Computed values

## HfZrSnS₆ (R3̄, #148)
SOGGA11 results
remark: doubtful: it includes the strain energy of another functional's geometry
E_form: -1.15 eV/atom

## CrNb₂CN₂ (I4/mmm, #139)
hybrid DFT (HSE06) results
E_form: -0.68 eV/atom

## MgPbSe₂ (I4̄2d, #122)
DFT (PBEsol) results
E_form: -0.72 eV/atom

## Hf₃Ta₂NbN₆ (P3m1, #156)
DFT (r2SCAN) results
E_form: -1.60 eV/atom